DFT results

Q: What does LDA on r2SCAN+rVV10 geometries give for a free-standing (011) film of 8 cation layers cut from polar orthorhombic (Pca21) HfO2 (polar axis c, at -1.5% biaxial strain, with 1 × (OH⁻ added on the positive face and H⁺ added on the negative face) per 36 Å² cell) (remark: not checked against measurements; sensitive to the arrangement of H)?
A: The vacuum level of the positively polarized surface relative to the negatively polarized surface is 0.76 eV.

Task: estimate the r2SCAN+rVV10 result for a substrate-free ZrO2 film with a thickness of 4 cation layers, cut parallel to the (111) plane of the polar Pca21 crystal (polar c axis, OH⁻ groups added to the positive face and H⁺ ions to the negative face, 1 of each per 46 Å² surface cell) (remark: not checked against measurements; sensitive to the arrangement of H).
Answer: vacuum level of the positively polarized surface relative to the negatively polarized surface 0.34 eV and ionisation potential shift relative to the clean slab (measured from the bulk valence band maximum, averaged over the two faces) -0.73 eV

Q: What does r2SCAN+rVV10 give for a free-standing (100) film of 6 cation layers cut from polar orthorhombic (Pca21) Hf0.5Zr0.5O2 (polar axis c, Hf and Zr in alternate planes, with 2 H2O taken up on each face per 26 Å² cell) (remark: not checked against measurements; sensitive to the arrangement of H)?
A: The vacuum level of the positively polarized surface relative to the negatively polarized surface is 0.08 eV and the ionisation potential shift relative to the clean slab (measured from the bulk valence band maximum, averaged over the two faces) is -1.84 eV.

Q: What does r2SCAN+rVV10 give for a free-standing (0001) film of 2 cation layers cut from wurtzite (P63mc) GaN (2×2 cell, with 3 × (OH⁻ added on the positive face and H⁺ added on the negative face) per 35 Å² cell) (remark: not checked against measurements; sensitive to the arrangement of H)?
A: The vacuum level of the positively polarized surface relative to the negatively polarized surface is 2.33 eV.